DFT results

## the gas-phase reaction BMe2(vinyl) → BMe2 + vinyl
PBE0-D3(BJ) results
R(B-C_LG) in the reactant, LG = leaving group: 1.558 Å
sum of Wiberg-Mayer bond orders to the leaving ligand: 1.03
relaxed force constant of the breaking bond: 389 N/m
Bader fragment charge of the leaving ligand before dissociation: -0.68 e
unrelaxed electronic dissociation energy: 511 kJ mol⁻¹

## gas-phase reaction BMe2(OiPr) → BMe(OiPr) + Me
PBE0-D3(BJ) results
R(B-C_LG) in the reactant, LG = leaving group: 1.579 Å
sum of Wiberg-Mayer bond orders to the leaving ligand: 0.99
relaxed force constant of the breaking bond: 353 N/m
Bader fragment charge of the leaving ligand before dissociation: -0.67 e
unrelaxed electronic dissociation energy: 479 kJ mol⁻¹

## gas-phase reaction BMe2(SiH3) → BMe(SiH3) + Me
PBE0-D3(BJ) results
R(B-C_LG) in the reactant, LG = leaving group: 1.560 Å
sum of Wiberg-Mayer bond orders to the leaving ligand: 1.07
relaxed force constant of the breaking bond: 369 N/m
Bader fragment charge of the leaving ligand before dissociation: -0.66 e
unrelaxed electronic dissociation energy: 479 kJ mol⁻¹

## gas-phase reaction BH2(nPr) → BH2 + nPr
PBE0-D3(BJ) results
R(B-C_LG) in the reactant, LG = leaving group: 1.548 Å
sum of Wiberg-Mayer bond orders to the leaving ligand: 1.08
relaxed force constant of the breaking bond: 381 N/m
Bader fragment charge of the leaving ligand before dissociation: -0.65 e
unrelaxed electronic dissociation energy: 485 kJ mol⁻¹

## the gas-phase reaction B(CH2tBu)Cl2 → BCl2 + CH2tBu
PBE0-D3(BJ) results
R(B-C_LG) in the reactant, LG = leaving group: 1.558 Å
sum of Wiberg-Mayer bond orders to the leaving ligand: 1.02
relaxed force constant of the breaking bond: 376 N/m
Bader fragment charge of the leaving ligand before dissociation: -0.60 e
unrelaxed electronic dissociation energy: 478 kJ mol⁻¹

## gas-phase reaction BF3(C2H4) → BF3 + C2H4
PBE0-D3(BJ) results
remark: a ligand is only loosely held
R(B-C_LG) in the reactant, LG = leaving group: 3.020 Å
sum of Wiberg-Mayer bond orders to the leaving ligand: 0.05
Bader fragment charge of the leaving ligand before dissociation: 0.03 e
unrelaxed electronic dissociation energy: 17 kJ mol⁻¹

## gas-phase reaction BH2(CF3) → BH2 + CF3
PBE0-D3(BJ) results
R(B-C_LG) in the reactant, LG = leaving group: 1.596 Å
sum of Wiberg-Mayer bond orders to the leaving ligand: 0.94
relaxed force constant of the breaking bond: 349 N/m
Bader fragment charge of the leaving ligand before dissociation: -0.73 e
unrelaxed electronic dissociation energy: 449 kJ mol⁻¹

## gas-phase reaction BMe2(nPr) → BMe2 + nPr
PBE0-D3(BJ) results
R(B-C_LG) in the reactant, LG = leaving group: 1.571 Å
sum of Wiberg-Mayer bond orders to the leaving ligand: 1.01
relaxed force constant of the breaking bond: 360 N/m
Bader fragment charge of the leaving ligand before dissociation: -0.66 e
unrelaxed electronic dissociation energy: 470 kJ mol⁻¹